First-principles data

cubic Si (silicon) (No. 227), under a constant hydrostatic pressure of 4 GPa, in tension along [111], other stresses relaxed, stress and strain counted from the hydrostatic state by DFT (r2SCAN) → spacing of the Si-Si neighbours stretched most by the load at 12.5% strain in tension 2.546 angstrom, spacing of the Si-Si neighbours stretched most by the load at 15% strain in tension 2.602 angstrom, spacing of the Si-Si neighbours stretched most by the load at 17.5% strain in tension 2.668 angstrom, spacing of the Si-Si neighbours stretched most by the load at 20% strain in tension 2.745 angstrom, spacing of the Si-Si neighbours stretched most by the load at 22.5% strain in tension 2.823 angstrom, spacing of the Si-Si neighbours stretched most by the load at 25% strain in tension 2.898 angstrom
the Ti-terminated C49 TiSi2(010) / 8 O atoms per nm² / Si2-terminated C49 TiSi2(010) junction, listed from the bottom up, close-packed rows parallel by RPBE (remark: the same calculation in r2SCAN missed its lab check; an idealized interface; the parted faces rebuild; a lower structure may exist) → work of separation for the easiest cleavage plane 0.87 J m-2
gaseous TaCl4(hfac), hfac: hexafluoroacetylacetonato by PBE0-D3(BJ) → shortest Ta-Cl bond in the coordination sphere of the central atom 2.269 angstrom, largest Ta-Cl separation between central Ta and a ligand Cl 2.319 angstrom, distance from the central Ta to the ligand O atom 2.097 angstrom, partial charge on the central Ta from IAO population analysis 1.43 e, net Bader charge on the Ta center 2.78 e
2×1-reconstructed clean Si(001) surface at +1.5% biaxial in-plane strain, reaction Sb (second layer) + Si (top layer) → Sb (top layer) + Si (second layer) (direct exchange between the top two layers; the two bonded atoms swap places directly, with no adatom or vacancy to help), 2.44 nm² cell by HSE06-D3(BJ)//r2SCAN+rVV10 (remark: not checked against measurements; a bare dimer is flat rather than buckled in some state; its electronic state is in doubt; on this stretched face a flat dimer may be lower) → E_act 1.22 eV
SiHI adsorbed on Si-terminated MnP-type RhSi(011) (axes b < a < c) by r2SCAN+rVV10//rev-vdW-DF2 (remark: the same calculation in rev-vdW-DF2 missed its lab check) → ΔE_form with SiH₄, HI and H₂ gases as the energy reference -2.18 eV
aqueous conversion of [CoCl2(OH)(H2O)3] (octahedral, singlet) to [CoCl2(OH)(H2O)3] (octahedral, quintet) by r2SCAN-D4/SMD//B3LYP-D4 with no outer waters (remark: not checked against measurements; a closed shell was kept, though an open one is lower) → standard Gibbs free energy change at 25 °C -2.2 kJ/mol
decomposition of adsorbed C₂H₄ to adsorbed CH₂CH and adsorbed H on the nitrogen-terminated (101̄1) face of ε-TaN by r2SCAN+rVV10//rev-vdW-DF2 (remark: the same calculation in rev-vdW-DF2 missed its lab check) → E_TS − E_IS, with the adsorbed reactant as initial state 0.82 eV, E_TS − E(gas-phase reactant) -1.54 eV
Cu_4 on unpassivated Ge(100) p(2×2) (buckled-dimer reconstruction), unreacted with the surface by DFT (PBEsol) (remark: the same calculation in r2SCAN+rVV10 missed its lab check; may include a change of the surface itself; an atom lies within the surface) → energy of the heaped or upright form less the flat-lying form -0.05 eV